r2SCAN meta-GGA gives β-NbNO (+1.5% equibiaxial strain in (010), other strain components zero) a frequency of the lowest Γ-point optical mode (negative values denote imaginary frequencies) of 153.0 1/cm, a relative permittivity εr (electronic contribution, averaged over directions) of 9.320 and a directionally averaged long-wavelength refractive index of 3.053.

mBJ gives K2SnHfTe2Se2 (space group P2/m) (remark: doubtful) an electron effective mass m* of 0.75 mₑ.

TPSS predicts that monoclinic Pt3TeS3Se2 (space group Cm) (remark: doubtful: it includes the strain energy of another functional's geometry) has an E_f of -0.27 eV per atom.

HSEsol gives Rb3Ag2I5 (space group Immm) a calculated Eg (direct) of 3.370 eV.

HSE06 hybrid DFT gives tetragonal Ga3Ni2Co (space group P4/mmm) (P = 2 GPa) (remark: without LO-TO splitting) a top zone-centre optical mode of 242 1/cm.

HSE06 hybrid DFT predicts that Mn3PtAs (space group P-4m2) has a magnetic moment of 0.00 μ_B/atom.

r2SCAN meta-GGA predicts that zinc-blende SiGe (space group F-43m) (P = 3 GPa) has a mean atomic volume of 20.6 Å^3/atom.

DFT (PBEsol) predicts that rhombohedral Cr2Se3 (space group R-3c) (remark: doubtful: two programs disagree under PBEsol) has a spin polarisation in the vicinity of the Fermi level of 77.89 %.

MS0 predicts that HfTiN2S (space group I4mm) (+0.5% biaxial strain in the (001) plane) has a mean atomic volume of 18.4 Å^3/atom.

Stillinger-Weber (force field) gives rhombohedral Hg5S3Te2 (space group R3m) (remark: without LO-TO splitting) a top zone-centre optical mode of 336 1/cm.

HSE06 hybrid DFT predicts that cubic PtCu3 (space group Pm-3m) has a density of states N(E) averaged over approximately EF ± 0.2 eV of 0.248 states/eV per atom and an average vF of 9.702 10⁵ m/s.

HSE06 hybrid DFT gives tetragonal PtIr2Ti3 (space group P4/mmm) (under biaxial strain of -2.4% in the (001) plane) a frequency of the lowest Γ-point optical mode (negative values denote imaginary frequencies) of 64.40 1/cm.

HSE06 hybrid DFT gives rhombohedral Ba3Sb2O8 (space group R-3m) (under biaxial strain of +1.2% in the (0001) plane) a calculated Eg of 4.68 eV.

HISS predicts that Cd3Zn2S3Se2 (space group R3m) has a calculated Eg of 2.59 eV.

HSEsol gives SrCo2Ge2 (space group Fmmm) a calculated Eg of 0.00 eV.

WC predicts that MnB4 (space group Pnnm) has a density of states N(E) averaged over approximately EF ± 0.2 eV of 0.173 states/eV per atom, a spin polarisation in the vicinity of the Fermi level of -17.23 % and a maximum site-projected spin moment of 0.556 Bohr magnetons.

GLLB-SC predicts that Li2MgHgF6 (space group R3) (+3% uniaxial strain along [0001]) has a calculated Eg of 5.86 eV.

r2SCAN meta-GGA predicts that monoclinic PtRuTiHfSb2 (space group Cc) (uniaxial [010] strain of +1.6%) (remark: doubtful) has a relative permittivity εr (electronic contribution, averaged over directions) of 16.85 and a directionally averaged long-wavelength refractive index of 4.105.

r2SCAN+D3(BJ) predicts that CaMgYWO6 (space group Cm) has a mean atomic volume of 12.4 Å^3/atom.

HSE06 hybrid DFT gives cubic Fe2SrBaC6 (space group Fm-3m) (remark: doubtful) a mean atomic volume of 12.7 Å^3/atom.

DFT (PBEsol) gives monoclinic InRb2CsCl4 (space group P2/m) an E_f of -1.68 eV per atom.

DFT-LDA predicts that orthorhombic Au3Ag3Pt2 (space group Fmmm) (remark: doubtful: the cell and its end members may not have kept one structure) has an alloy formation enthalpy from the Pm-3m parent compounds PtAg3 and PtAu3 of -36.29 meV/atom.

r2SCAN+D3(BJ) gives rhombohedral TaTe2H (space group R3m) a mean atomic volume of 20.5 Å^3/atom.

SCAN+rVV10 predicts that tetragonal Cu2AgSbTe4 (space group I-42m) has a density of states N(E) averaged over approximately EF ± 0.2 eV of 0.191 states/eV per atom.